{"compound": "ErLuNi2Ga4", "space_group": "Amm2", "method": "DFT-r2SCAN", "energy of formation [eV/atom]": -0.69}
{"compound": "TaPt2Se4STe", "space_group": "Cm", "method": "DFT-PBEsol", "energy of formation [eV/atom]": -0.45}
{"compound": "Hf2ZrTiN4", "space_group": "Pmmm", "method": "DFT-PBEsol", "energy of formation [eV/atom]": -1.88}
{"compound": "MoSn2O6", "space_group": "P42/mnm", "method": "DFT (LDA)", "remark": "doubtful: it includes the strain energy of another functional's geometry", "energy of formation [eV/atom]": -2.01}
{"compound": "CrB2 (chromium diboride)", "space_group": "R-3m", "method": "RPA@r²SCAN", "energy of formation [eV/atom]": -0.38, "lab value": "CrB2 (hexagonal, P6/mmm): formation enthalpy = -129.8 kJ/mol, or -0.4484 eV/atom"}
{"compound": "Ti2V4MoWGe4", "space_group": "Cm", "method": "r²SCAN+SOC", "remark": "doubtful: it includes the strain energy of another functional's geometry", "energy of formation [eV/atom]": -0.12}
{"compound": "Mg3Hg3Se4Te2", "space_group": "P3m1", "method": "DFT-PBEsol", "energy of formation [eV/atom]": -0.61}
{"compound": "Au3Ni4In2", "space_group": "C2/m", "method": "DFT-PBEsol", "energy of formation [eV/atom]": -0.07}
{"compound": "TiWS3Se", "space_group": "R3m", "method": "DFT (LDA)", "remark": "doubtful: it includes the strain energy of another functional's geometry", "energy of formation [eV/atom]": -1.09}
{"compound": "Zr3TiC2Sn2", "space_group": "P3m1", "method": "DFT-r2SCAN", "energy of formation [eV/atom]": -0.87}
{"compound": "Dy2SbO2", "space_group": "I4/mmm", "method": "DFT-PBEsol", "energy of formation [eV/atom]": -2.69}
{"compound": "WMo2Pt2", "space_group": "I4mm", "method": "WC", "remark": "doubtful: it includes the strain energy of another functional's geometry", "energy of formation [eV/atom]": -0.12}
{"compound": "Cu5Ir", "space_group": "Cmmm", "method": "DFT-PBEsol", "energy of formation [eV/atom]": 0.09}
{"compound": "Ag2CdSiTe4", "space_group": "Aem2", "method": "optPBE-vdW", "remark": "doubtful: it includes the strain energy of another functional's geometry", "energy of formation [eV/atom]": -0.07}
{"compound": "UPd2Sn3", "space_group": "P6/mmm", "method": "PET-OMat-S (machine-learned potential)", "remark": "not the ground state", "energy of formation [eV/atom]": -0.14}
{"compound": "TaCoNiGa", "space_group": "F-43m", "method": "RPA@r²SCAN", "energy of formation [eV/atom]": -0.30}
{"compound": "Zr2Nb3Cr", "space_group": "R-3m", "method": "PET-OMat-S (machine-learned potential)", "energy of formation [eV/atom]": 0.04}
{"compound": "PtIrGeSi", "space_group": "Pm", "method": "DFT-PBEsol", "energy of formation [eV/atom]": -0.62}
{"compound": "ordered InSe0.5S0.5", "space_group": "Cm", "method": "DFT (LDA)", "energy of formation [eV/atom]": -0.54}
{"compound": "AuAlSe2", "space_group": "R3m", "method": "r²SCAN+D3(BJ)", "remark": "doubtful: it includes the strain energy of another functional's geometry", "energy of formation [eV/atom]": -0.39}
{"compound": "Li2MgF4", "space_group": "Cmmm", "method": "PBEsol+D3(BJ)", "remark": "doubtful: it includes the strain energy of another functional's geometry", "energy of formation [eV/atom]": -3.16}
{"compound": "Pd3Sn", "space_group": "Fm-3m", "method": "RPA@r²SCAN", "remark": "doubtful: it includes the strain energy of another functional's geometry", "energy of formation [eV/atom]": -0.55}
{"compound": "Ta4Ru2NiAl9", "space_group": "P4mm", "method": "DFT-PBEsol", "energy of formation [eV/atom]": -0.24}
{"compound": "Ba3TiAl2O9", "space_group": "P-3m1", "method": "DFT-r2SCAN", "energy of formation [eV/atom]": -3.01}